compound, system, functional, remark, result
fcc Cu(111) / ≈20 Å melt-quenched a-TaN / fcc Cu(111), "the lowest in energy of 3 small samples, listed from the bottom up, close-packed rows parallel, the two leads aligned", DFT-r2SCAN, a learned potential made the glass, mean Bader charge of the interlayer's N atoms -1.69 e; mean Bader charge of the interlayer's Ta atoms 1.74 e
the bcc W(110) / about 10 Å of melt-quenched W2N / bcc W(110) junction, "the lowest in energy of 3 small samples, listed from the bottom up, close-packed rows parallel", DFT-r2SCAN, a learned potential made the glass; the film has reacted with the leads, mean Bader charge of the interlayer's N atoms -1.53 e; mean Bader charge of the interlayer's W atoms 0.61 e
Si-terminated fluorite CoSi2(111) / about 10 Å of melt-quenched TaN / Si-terminated fluorite CoSi2(111) junction, "the lowest in energy of 3 small samples, listed from the bottom up, close-packed rows parallel, the two leads aligned", DFT-r2SCAN, a learned potential made the glass, mean Bader charge of the interlayer's N atoms -1.73 e; mean Bader charge of the interlayer's Ta atoms 1.77 e
fcc Rh(111) / ≈15 Å melt-quenched a-TiN / fcc Rh(111), "the lowest in energy of 3 small samples, listed from the bottom up, close-packed rows parallel, the two leads aligned", DFT-r2SCAN, a learned potential made the glass; the film is partly ordered, mean Bader charge of the interlayer's N atoms -1.63 e; mean Bader charge of the interlayer's Ti atoms 1.79 e
bcc Mo(110) / about 10 Å of melt-quenched TaN / fcc Cu(111) junction, "the lowest in energy of 3 small samples, listed from the bottom up, matched at 11:14 surface cells, strained by up to 1.7%, each crystal's close-packed rows turned from the last one's by 4°", DFT-r2SCAN, a learned potential made the glass, mean Bader charge of the interlayer's N atoms -1.68 e; mean Bader charge of the interlayer's Ta atoms 1.68 e
bcc Mo(110) / 7.5 N atoms per nm² / CsCl-type NiAl(110) junction, "listed from the bottom up, matched at 9:6 surface cells, strained by up to 2.5%, each crystal's close-packed rows turned from the last one's by 16°", DFT-r2SCAN, an idealized interface; a lower structure may exist, mean Bader charge of the interlayer's N atoms -1.51 e; shortest N-Al distance 2.96 Å; shortest N-Ni distance 3.23 Å; shortest N-Mo distance 2.01 Å